Within DFT-LDA, AsB3P2 (I-4m2, tetragonal) is found to have a calculated band gap of 0.99 eV.

Bi2GaTl (P4/mmm, tetragonal) (under biaxial strain of +2% in the (001) plane, other dimensions fixed) was studied in optB86b-vdW, where its calculated band gap equals 0.00 eV.

Measurements on MnCo2Si (Fm-3m) find a band gap of 0 eV (full-Heusler, metallic, no gap). Within LAK, Heusler MnCo2Si (Fm-3m) is found to have a calculated band gap of 0.00 eV.

Within GGA-PBEsol, ordered Hg0.5Cd0.5S (P3m1, trigonal) (same cell size and shape as HgZnS2) is found to have a calculated band gap of 0.25 eV.